Simulation summary

With RPBE, we obtain for Sb diffusion in bulk hcp Ru (remark: the same calculation in r2SCAN missed its lab check) a migration barrier of the pair of substitutional Sb and a vacancy on Ru sites of 2.37 eV. With r²SCAN+rVV10, we obtain for the reaction Se-Se + H2S → Se-SH + H-Se of one molecule with one Se-Se bond in amorphous GeSe2 (at one 2.34 Å bond picked for a low transition state, with the attacked Se bonded to 1 Se and 1 Ge, and the leaving Se to 1 Se and 1 Ge at an angle of 102° to the bond) (remark: this method missed its lab check on reaction energies; a learned potential made the glass) a reaction energy (from the free gas and the empty glass, negative if favourable) of 0.66 eV. With DFT-HSE06, we obtain for a Ge vacancy near the interface of SiO2 on Si0.5Ge0.5(001) strained to Si (2.1 Å into the Si0.5Ge0.5 from interface 1, at a site bonded to 2 Ge + 2 Si) (remark: one site in one model; shallow levels aren't counted; the defect moves or rebonds away from this site; includes a wider rearrangement of the stack; the carrier is trapped on other atoms nearby; its rebonding leaves an atom further out short of a bond) a stable charge with the Fermi level at the VBM of Si0.5Ge0.5 of 0.00 e and a stable charge with the Fermi level at the CBM of Si0.5Ge0.5 of -2 e. Calculations on an O atom (in C4H12NO3Si; bonded to H and O; accepting an H bond from O, donating an H bond to O) of the adsorbed product of the step O-SiH2(NHtBu)* + O3 → O-SiH(NHtBu)(OOOH)* (earlier: SiH2(NHtBu)2 binds at O-H and loses NHtBu as tBuNH2) on silanol-terminated SiO2 (α-cristobalite, (101) face) with 4.9 single ≡Si–OH sites per nm² (adsorption density 0.61 nm⁻²) with r²SCAN ΔSCF on r²SCAN+rVV10 geometries (remark: its lab check passed, but had no case like this; the product may have lower forms) yield an initial-state part of the O 1s shift (relative to the substrate's own line) of 1.74 eV. Calculations on the first intermediate in the aqueous cleavage of the Si-O bond of SiF3-OH by H2PO4⁻ (3 further explicit waters, etchant at 1 mol/L, associative path; at this point: adduct) with ωB97M-V/SMD//B3LYP-D4 yield a Si-O Wiberg bond order (bond to the leaving group) of 0.73, an intrinsic atomic orbital charge on the central Si of 2.00 e and an intrinsic atomic orbital charge on the leaving O of -0.92 e. With r²SCAN-D4//ωB97X-D3(BJ), we obtain for the gas-phase oxidative addition Ir(hfac)(CO) + H2O → IrH(hfac)(OH)(CO) (hfac: hexafluoroacetylacetonate) (remark: the same calculation in ωB97M-V missed its lab check on activation energies) an activation enthalpy at 298 K (from separated reactants, singlet path) of -72.8 kJ/mol. With PBEsol on r²SCAN geometries, we obtain for aluminum-site hafnium in niobium trialuminide (I4/mmm, no. 139) (most favorable crystallographically distinct site, rich conditions limited only by the pure elements or spontaneous vacancies, no other intermetallics or compounds included) (remark: not checked against measurements) a solution energy (Nb-rich, Hf from bulk Hf) of 0.28 eV and a solution energy (Al-rich, Hf from bulk Hf) of 0.85 eV. With r²SCAN+rVV10, we obtain for the band of the antisymmetric Si-C stretch of CH3 bonded to Si (mixed with the rock of CH3 bonded to Si; 2 modes per cell) at the reacting site after the step N-H* + SiMe3(NMe2) → N-SiMe3* + HNMe2 on aminated monoclinic HfO2(001) with surface densities of 3.8 bridging NH2/nm² and 3.8 bridging OH/nm² (in-plane cell area of 1.1 nm²) (remark: such values missed their lab check in r2SCAN+rVV10; the product may have lower forms) a harmonic wavenumber (intensity-weighted mean) of 686 cm-1 and a harmonic wavenumber with D in place of H of 561 cm-1. With LAK on r²SCAN geometries, we obtain for a Ga atom (bonded to 4 O and 1 H; to 4 O without the defect; 2.04 Å from the defect) at interstitial H (charge -1; as H on metal; nearest metals Ga at 1.6 Å, Ga at 2.0 Å, Ga at 2.5 Å, Ga at 3.1 Å and Zn at 3.4 Å) in amorphous Ga-Zn oxide (Ga:Zn = 2:1) (remark: such values missed their lab check; a learned potential made the glass; usually not the lowest form at this charge) a quadrupole coupling C_Q of ⁷¹Ga of -16.4 MHz. Calculations on the reaction Si-O + HCl → Si-Cl + H-O of one molecule with one Si-O bond in amorphous SiOₓ with x = 1.75 (modelled as Si40O70) (at one 1.65 Å bond picked for a low transition state, with the attacked Si bonded to 3 O and 1 Si, and the leaving O to 2 Si at an angle of 146° to the bond) with rev-vdW-DF2 on r²SCAN+rVV10 geometries (remark: not checked against measurements; the glass is a bond-switching model) yield an energy of the molecule beside the bond before it reacts (relative to the free gas and the empty glass) of -0.43 eV. Calculations on the aqueous oxidation of the Si-H bond of Si-H at a corner of a ten-atom cage cut from silicon and capped with H, as on a (111) face (a cluster model of silicon) by H2O2 with NH3 (microsolvated by 3 additional waters, 1 M etchant with its components preassociated, oxidation via a stepwise route) with ωB97M-V/SMD//B3LYP-D4 (remark: this method missed its lab check; probably too high, as this functional overestimates saddles with a long O-O bond) yield a Gibbs energy barrier at 25 °C (largest rise from the reactants or any minimum reached first) of 117.9 kJ/mol and a log10 of the Eyring rate per bond in s⁻¹ (25 °C, 1 mol/L of preassociated etchant) of -7.9. With LC-ωPBE-D3(BJ)/SMD//B3LYP-D4, we obtain for the hydrolysis of the Si–C bond of Si(OH)3-CH3 (a low-k organosilicate cluster model) in aqueous solution (in neat water with 2 additional explicit waters, direct route without adduct formation) (remark: this method missed its lab check) a Gibbs energy of the reactant complex relative to the separated reactants (25 °C) of 17.0 kJ/mol, a Gibbs energy of the transition state relative to the separated reactants (Si-O forms, Si-C breaks and 3 H transfers, 25 °C) of 216.2 kJ/mol and a Gibbs energy of the product complex relative to the separated reactants (25 °C) of -69.7 kJ/mol. With DFT-HSE06, we obtain for La on Zr's site next to interstitial H in ZrSiO4 (I41/amd) (charge +1, spin 1/2, about C1 symmetry, nucleus: O with 1 Si at 1.60 Å, 1 Zr at 2.19 Å and 1 La at 2.40 Å, 2.6 Å from the atom with the most spin) (remark: this charge is never the stable one) an isotropic ¹⁷O hyperfine coupling a of -1.56 MHz, an axial ¹⁷O hyperfine coupling b (A∥ = a + 2b) of -6.44 MHz, a quadrupole coupling eQVzz/h of ¹⁷O of -3.83 MHz, a field-gradient asymmetry η of 0.28, a net spin on the atom (in its Voronoi cell) of 0.035 electrons and a net s spin on the atom (in its PAW sphere) of 0.001 electrons. Calculations on Ga on Hf's site next to interstitial H in HfZrO4 (Pc) (polar orthorhombic phase, Hf and Zr in alternate (001) planes, charge +1, spin 1/2, about C1 symmetry, nucleus: H with 1 O at 0.98 Å and 1 Zr at 2.42 Å, part of the defect, 3.43 Å from the atom with the most spin) with PBEsol on HSE06 geometries (remark: a lower, rearranged state exists) yield an isotropic ¹H hyperfine coupling a of 0.03 MHz, an axial ¹H hyperfine coupling b (A∥ = a + 2b) of 1.54 MHz and a net spin on the atom (in its Voronoi cell) of 0.001 electrons. Calculations on the tungsten interstitial in α-alumina (R-3c, no. 167) (charge +2, spin 1, about S6 symmetry, nucleus: Al with 6 O at 1.81 to 2.00 Å, 2.89 Å from the atom with the most spin, mean of 6 alike) with DFT-HSE06 (remark: the isotropic part lacks core polarization) yield a principal ²⁷Al hyperfine value (smallest in size) of 4.05 MHz, a principal ²⁷Al hyperfine value (middle in size) of 4.21 MHz and a principal ²⁷Al hyperfine value (largest in size) of 6.20 MHz. With DFT-HSE06, we obtain for gallium-site rhenium in CuAu-I ordered In0.5Ga0.5As (P-4m2, no. 115) (spin-polarized, total moment 1 μB at charge state +1 and 0 μB at charge state 0) (remark: such barriers missed their lab check, and real ones can be far lower) a classical capture barrier from the configuration-coordinate curves (electron capture at charge +1) of 0.06 eV, a Marcus capture barrier (electron capture at charge +1) of 0.07 eV, a classical capture barrier from the configuration-coordinate curves (hole capture at charge 0) of 0.45 eV and a Marcus capture barrier (hole capture at charge 0) of 0.40 eV.